Formula  Case  Theory  Remark  Result
boron-doped wurtzite GaN (8.33% of cation sites)  fully relaxed, single Ga44B4N48 SQS  r2SCAN+rVV10  -  volume per cation site 21.54 Å³; c/a ratio 1.630; mean internal parameter u 0.3770
polar Pca2₁ HfO2 with cation-site fractions of 12.5% Ga and 12.5% Ta  at zero stress, one Hf24Ga4Ta4O64 SQS realization, spatially uniform switching, roles of polar and spacer layers exchanged  r2SCAN+rVV10  -  volume per cation site (at the transition state) 34.03 Å³; computed band gap (at the transition state) 4.33 eV
Hf0.5Zr0.5O2:Si (6.25 cat%) in the monoclinic P21/c phase  epitaxially strained to the (001) plane of the polar phase at -1% biaxial strain, in its own lowest-energy orientation, single Hf15Zr15Si2O64 SQS  r2SCAN+rVV10  the monoclinic phase is strongly distorted  volume per cation site 34.48 Å³; mean in-plane stress (positive if tensile) -0.5 GPa
oxygen-deficient ferroelectric o-phase HfO2 (Pca2_1), uncompensated, O-site vacancy fraction 1.56%  (111) film, ε_biaxial = +2%, Hf32O63 per cell  r2SCAN+rVV10  -  volume per cation site 33.81 Å³; mean polar displacement of the anions from their fluorite sites 0.274 Å; mean in-plane stress (positive if tensile) 6.9 GPa
t-ZrO2 (space group P42/nmc) co-doped with 6.25% La and 3.12% Ti on cation sites plus 1.56% compensating V_O per O site  fully relaxed, single Zr29La2TiO63 SQS  r2SCAN+rVV10  -  volume per cation site 34.15 Å³
Li-Si co-doped wurtzite GaN with 2.08% Li and 4.17% Si on the cation sites  fully relaxed, single Ga45Si2LiN48 SQS  r2SCAN+rVV10  -  volume per cation site 22.40 Å³; c/a ratio 1.628; mean internal parameter u 0.3769
polar orthorhombic (Pca21) Hf0.5Zr0.5O2 with Eu on 18.8% of the cation sites and compensating vacancies on 4.69% of the O sites  fully relaxed, single Hf13Zr13Eu6O61 SQS  r2SCAN+rVV10  the polar phase is strongly distorted; a more distorted form of the stress-free polar phase is lower  volume per cation site 34.90 Å³; mean polar displacement of the anions from their fluorite sites 0.187 Å
Ga-substituted m-phase ZrO2 (P21/c) with a Ga cation fraction of 6.25% and a compensating O-vacancy fraction of 1.56%  epitaxially strained to the (001) plane of the polar phase at +2% biaxial strain, in its own lowest-energy orientation, single Zr30Ga2O63 SQS  r2SCAN+rVV10  -  volume per cation site 35.08 Å³; mean in-plane stress (positive if tensile) 0.5 GPa
antipolar orthorhombic (Pbca) ZrO2 with Sr on 3.12% of the cation sites and compensating vacancies on 1.56% of the O sites  clamped to the polar phase's (111) plane at 0% biaxial strain, in its own lowest orientation, one quasi-random Zr31SrO63 cell  r2SCAN+rVV10  -  volume per cation site 34.07 Å³; mean in-plane stress (positive if tensile) 1.1 GPa
Pbca Hf0.5Zr0.5O2 with 6.25% Sn cation-site substitution and 3.12% uncompensated O-site vacancies  fully relaxed, single Hf15Zr15Sn2O62 SQS  r2SCAN+rVV10  -  volume per cation site 33.33 Å³
Ti-alloyed polar Pca2₁ ZrO2 with Ti on 6.25% of cation sites  (001) film, equibiaxial strain +3%, one SQS realization (Zr30Ti2O64), lowest unconstrained path found for polarization switching in 32 f.u.  r2SCAN+rVV10  -  volume per cation site (at the transition state) 35.20 Å³; computed band gap (at the transition state) 3.52 eV
yttrium-doped wurtzite Al0.75Sc0.25N (8.33% of cation sites)  (0001) film, equibiaxial strain +3%, one SQS realization (Al32Sc12Y4N48), lowest unconstrained path found for polarization switching in 48 f.u.  r2SCAN+rVV10  -  volume per cation site (at the transition state) 23.77 Å³; c/a ratio (at the transition state) 1.419; computed band gap (at the transition state) 2.68 eV
Ti-alloyed polar Pca2₁ Hf0.5Zr0.5O2 with Ti on 6.25% of cation sites  epitaxially strained to the (001) plane of the polar phase at +1% biaxial strain, in its own lowest-energy orientation, single Hf15Zr15Ti2O64 SQS  r2SCAN+rVV10  -  volume per cation site 33.55 Å³; mean in-plane stress (positive if tensile) 2.3 GPa
magnesium-doped ZrO2, antipolar orthorhombic phase (Pbca), 3.12% of cation sites doped, 1.56% of oxygen sites vacant as compensation  epitaxially strained to the (111) plane of the polar phase at -1% biaxial strain, in its own lowest-energy orientation, single Zr31MgO63 SQS  r2SCAN+rVV10  -  volume per cation site 33.41 Å³; mean in-plane stress (positive if tensile) -2.4 GPa
antipolar Pbca HfO2 co-doped with 3.12% Nb on the cation sublattice and 1.56% N on the anion sublattice  fully relaxed, single Hf31NbO63N SQS  r2SCAN+rVV10  -  volume per cation site 32.83 Å³
Mg-doped, O-deficient tetragonal HfO2 (P42/nmc) with Mg on 3.12% of cation sites and compensating vacancies on 1.56% of O sites  epitaxially strained to the (111) plane of the polar phase at -1% biaxial strain, in its own lowest-energy orientation, single Hf31MgO63 SQS  r2SCAN+rVV10  the tetragonal cell is distorted, and is tetragonal only on average  volume per cation site 32.91 Å³; mean in-plane stress (positive if tensile) -0.7 GPa